Within DFT-HSE06, the vacancy–silicon complex (v$_\text{Al}$–Si$_\text{Al}$) in sapphire (aluminium oxide) (charge -1, spin 1/2, about C1 symmetry, nucleus: Al with 6 O at 1.91 to 1.93 Å, part of the defect, 3.75 Å from the atom with the most spin) (remark: the isotropic part lacks core polarization) is found to have a principal ²⁷Al hyperfine value (smallest in size) of 0.34 MHz, a principal ²⁷Al hyperfine value (middle in size) of -0.70 MHz and a principal ²⁷Al hyperfine value (largest in size) of -0.73 MHz.